Computed values

compound; case; functional; remark; result
Ti at the Σ11 (113)[1-10] symmetric tilt grain boundary in fcc Al; substituting for Al 2.5 Å from the boundary plane, one solute atom per 0.93 nm²; r2SCAN; "this method missed its lab check; may depend on the cell's size"; energy of the segregated solute minus that of the solute on a substitutional site in bulk Al -0.01 eV
Cu segregant at the Ti-terminated Al(111)/TiN(111) coincidence interface; one solute atom per 0.90 nm², matched at 13:12 surface cells, rotated by 16.1°, TiN strained by -1.7% and -1.7%; RPBE; "not checked against measurements; an idealized interface, with no sites tried inside the TiN"; E_seg,min (from a bulk Al substitutional site, negative if bound) -0.13 eV